rhombohedral gold indium sulfide (Au₃₁InS₁₆) (space group R-3m, #166), (0001) surface plane by DFT-r2SCAN (remark: perhaps lowered by a distortion) -> surface energy 0.47 J/m²
(01-1)-oriented triclinic ZrBe₈Sn₇As₁₂P₄ surface (space group P1, #1) by DFT-r2SCAN (remark: may be polar) -> surface energy 0.95 J/m²
Zn3WO6 (space group R3), (01-15) surface by r²SCAN+rVV10 -> surface energy 1.22 J/m²
hexagonal tantalum chromium silicide (Ta₂Cr₃Si) (space group P6₃/mmc, #194), (0001) surface plane, nonmagnetic calculation by DFT-r2SCAN -> surface energy 3.61 J/m²
(331)-oriented orthorhombic intermetallic Nb₂Al₃ surface (space group Fdd2, #43) by DFT-r2SCAN -> surface energy 2.02 J/m²
(311)-oriented cubic intermetallic YMgCu₄ surface (space group F-43m, #216) by DFT-r2SCAN -> surface energy 1.44 J/m²
orthorhombic barium magnesium sulfide (BaMg₂S₃) (space group Immm, #71), (011) surface plane by r²SCAN+rVV10 -> surface energy 0.70 J/m²
(105)-oriented orthorhombic Sc₃GeSe₂ surface (space group Immm, #71) by DFT-r2SCAN -> surface energy 0.74 J/m²
(221)-oriented cubic intermetallic LiPd₃ surface (space group Pm-3m, #221) by DFT-r2SCAN -> surface energy 1.46 J/m²
triclinic lanthanum titanium tantalum carbide (LaTi₇Ta₈C₁₆) (space group P-1, #2), (01-3) surface plane by DFT-PBEsol -> surface energy 1.42 J/m²
orthorhombic zirconium titanium carbide (Zr₃TiC₄) (space group Cmmm, #65), (201) surface plane by DFT-r2SCAN -> surface energy 1.66 J/m²
orthorhombic magnesium zirconium oxide (Mg₂ZrO₄) (space group Imma, #74), (001) surface plane by DFT-r2SCAN -> surface energy 1.34 J/m²
(11-29)-oriented rhombohedral intermetallic Mg₂Zn₇ surface (space group R-3m, #166) by DFT-r2SCAN -> surface energy 0.87 J/m²
Hf2TcPd (space group Fm-3m), (331) surface by r²SCAN+rVV10 -> surface energy 2.46 J/m²
(112)-oriented orthorhombic intermetallic La₂Pd₅Cu₅ surface (space group Pmmm, #47) by DFT-r2SCAN -> surface energy 1.47 J/m²
wolframite-type MnMoO4 (space group P2/c), (11-1) surface by DFT-r2SCAN -> surface energy 0.71 J/m²
monoclinic potassium vanadium telluride (KV₂Te₃) (space group P2₁/m, #11), (111) surface plane by r²SCAN+rVV10 -> surface energy 0.65 J/m²
MgHfCo4 (space group F-43m), (211) surface by DFT-r2SCAN -> surface energy 2.27 J/m²
(211)-oriented tetragonal Mg₂SnGeP₄ surface (space group I-4, #82) by DFT-r2SCAN -> surface energy 0.90 J/m²
(10-14)-oriented rhombohedral intermetallic Au₂Cd₃ surface (space group R-3m, #166) by DFT-r2SCAN -> surface energy 0.64 J/m²
orthorhombic cesium zinc indium selenide (CsZnInSe₃) (space group Cmcm, #63), (132) surface plane by r²SCAN+rVV10 -> surface energy 0.41 J/m²
(010)-oriented orthorhombic silicon diselenide surface (space group Ibam, #72) by r²SCAN+rVV10 -> surface energy 0.13 J/m²
triclinic hafnium zirconium niobium oxide (Hf₁₄ZrNbO₃₂) (space group P1, #1), (001) surface plane by DFT-r2SCAN -> surface energy 1.62 J/m²
cubic copper hafnium telluride (Cu₄HfTe₄) (space group P-43m, #215), (311) surface plane by r²SCAN+rVV10 -> surface energy 0.59 J/m²